We ran DFT (PBE) on PrRe2Fe6Ni4 (Immm) and found that its a is 4.752 Å, its cell parameter along the b axis is 8.454 Å and its c lattice constant is 8.616 Å.
We ran hybrid DFT (HSE06) on alpha-quartz SiO2 (P3221) (+1.6% biaxial strain in the (0001) plane) (remark: doubtful: it includes the strain energy of another functional's geometry) and found that its ΔE vs. the undeformed cell is -5.221 meV/atom.
When GeMo$_{2}$Si$_{3}$ (Amm2, orthorhombic) is calculated with PET-OMAD-S (machine-learned potential), the shear modulus (VRH average) is 150.1 GPa, the E$_{Hill}$ is 358.1 GPa, the Hill-averaged Poisson ratio is 0.193, the polycrystalline longitudinal sound velocity is 7.468 km s⁻¹, the polycrystalline transverse sound velocity is 4.608 km s⁻¹ and the Debye characteristic temperature from elastic data is 633.2 K.
When TiVW2N2 (C2) is calculated with DFT (r2SCAN), the N(E) within ~0.4 eV of E$_{F}$ is 0.412 states/eV per atom.
We ran PET-OMat-S (machine-learned potential) on S$_{4}$SnW (P$\bar{6}$m2, hexagonal) (remark: doubtful: it includes the strain energy of another functional's geometry) and found that its heat of formation is -0.33 eV/atom.
When ZrW2TiSi4 (Pm) is calculated with DFT (PBEsol), the a is 4.895 Å, the cell parameter along the b axis is 3.948 Å, the c lattice constant is 6.140 Å, the density is 8.665 g cm⁻³, the nearest-neighbor distance averaged over all atoms is 2.513 Å and the angle between the a and c axes of the conventional cell is 91.09 °.
We ran DFT (PBEsol) on a two-dimensional structure of MnPS$_{3}$ (remark: not the ground state) and found that its workfunction is 5.15 eV.
When As$_{2}$BeGe (R3m, rhombohedral) is calculated with PBEsol+D3(BJ), the N(E) within ~0.2 eV of E$_{F}$ is 0.066 states/eV per atom.
When GeO$_{8}$Si$_{2}$Sn (C2, monoclinic) is calculated with SevenNet-0 (machine-learned potential), the shear modulus (VRH average) is 23.85 GPa, the E$_{Hill}$ is 49.24 GPa, the Hill-averaged Poisson ratio is 0.032, the polycrystalline longitudinal sound velocity is 3.936 km s⁻¹, the polycrystalline transverse sound velocity is 2.736 km s⁻¹ and the Debye characteristic temperature from elastic data is 349.1 K.
We ran PET-OMat-S (machine-learned potential) on Ge$_{5}$S$_{2}$Se$_{2}$Te (R$\bar{3}$m, rhombohedral) (remark: without LO-TO splitting) and found that its ω$_{max}$(Γ) is 234 1/cm.
When unstrained CO3Zn (R-3c) is measured, the density is 4.4 g/cm³ (298 K). When unstrained CO3Zn (calcite type (smithsonite), R-3c) is measured, a = 4.653, c = 15.025 Å (299 K, X-ray diffraction). When smithsonite (CO$_{3}$Zn) (R$\bar{3}$c, rhombohedral) (+1% isotropic strain within the (0001) plane) is calculated with DFT (PBEsol), the a is 4.712 Å, the c lattice constant is 14.73 Å, the density is 4.412 g cm⁻³, the nearest-neighbor distance averaged over all atoms is 1.460 Å, the shortest Zn–neighbor distance in the first coordination shell is 2.117 Å and the maximum first-shell Zn–neighbour separation r$_{max}$ is 2.117 Å.
We ran PET-OMat-S (machine-learned potential) on Mg2Bi (P6/mmm) and found that its V/N is 26.3 Å³/atom.